Computed values

cubic Ir (Fm-3m), cleavage through a sheet of La on Ir sites in the (111) plane, 3.91 La per nm² or 1 per 4 primitive cells of the plane, neutral cell, cut between atomic planes 2.22 Å apart by DFT-r2SCAN (remark: this method missed its lab check; r2SCAN probably overstates the clean faces' magnetism) => change in the relaxed work of separation per La atom (its segregation energy from the crystal to the new surface, negative if it embrittles) -4.24 eV, relative change in the relaxed work of separation (from the pure crystal's) -52.6 %